First-principles data

When diffusion of Cl along the fcc Rh Σ5 (310)[001] symmetric tilt GB is calculated with PBEsol (remark: the same calculation in r2SCAN missed its lab check), the activation energy including any defect formation (along [1-30]) is 1.37 eV.
When B diffusion along the Σ11 (332)[1-10] symmetric tilt grain boundary in bcc W is calculated with RPBE (remark: the same calculation in r2SCAN missed its lab check), the activation energy including any defect formation (along [1-10]) is 2.32 eV, the activation energy including any defect formation (along [11-3]) is 1.00 eV, the activation energy in the easiest direction minus the bulk's is -0.57 eV and the activation energy in the easiest direction minus the bulk's, plus the segregation energy is -3.31 eV.
When S migration along the hcp Ru (20-21)[1-210] symmetric tilt GB is calculated with PBEsol (remark: the same calculation in r2SCAN missed its lab check), the activation energy including any defect formation (along [1-210]) is 2.24 eV, the activation energy including any defect formation (along [10-1-4]) is 4.44 eV, the activation energy in the easiest direction minus the bulk's is -1.00 eV and the activation energy in the easiest direction minus the bulk's, plus the segregation energy is -2.59 eV.
We ran r2SCAN on B diffusion along the coherent interface of W(001) with TiN(001) (matched at 1:1 surface cells, rotated by 0°, TiN strained by 5.9% and 5.9%) (remark: this method missed its lab check; an idealized interface) and found that its activation energy including any defect formation (along [010]) is 2.39 eV, its activation energy including any defect formation (along [-100]) is 2.39 eV, its activation energy in the easiest direction minus the bulk's is 0.69 eV and its activation energy in the easiest direction minus the bulk's, plus the segregation energy is -0.87 eV.
We ran PBEsol on Mg diffusion along the Σ17 (410)[001] symmetric tilt grain boundary in fcc Cu (remark: the same calculation in r2SCAN missed its lab check) and found that its activation energy including any defect formation (along [1-40]) is 2.33 eV.
We ran RPBE on Σ5 (210)[001] STGB self-diffusion in fcc Ir (remark: the same calculation in r2SCAN missed its lab check) and found that its activation energy including any defect formation (along [001]) is 2.44 eV, its activation energy including any defect formation (along [1-20]) is 2.71 eV and its activation energy in the easiest direction minus the bulk's is -1.63 eV.
We ran PBEsol on O diffusion along the Σ9 (221)[1-10] STGB in bcc Mo (remark: the same calculation in r2SCAN missed its lab check) and found that its activation energy including any defect formation (along [1-10]) is 1.47 eV and its activation energy including any defect formation (along [11-4]) is 1.96 eV.
When P interface diffusion at the Rh(111) ∥ α-quartz SiO2(0001) CSL interface (O-terminated) (lattices matched 13:4 by surface cells, in-plane rotation 13.9°, SiO2 lattice strained to fit by -1.5% and -1.5%) is calculated with RPBE (remark: the same calculation in r2SCAN missed its lab check; an idealized interface; metastable, as the host can rebuild around the defect), the activation energy including any defect formation (along [-101]) is 1.55 eV, the activation energy including any defect formation (along [1-21]) is 1.55 eV, the activation energy in the easiest direction minus the bulk's is -0.36 eV and the activation energy in the easiest direction minus the bulk's, plus the segregation energy is -1.96 eV.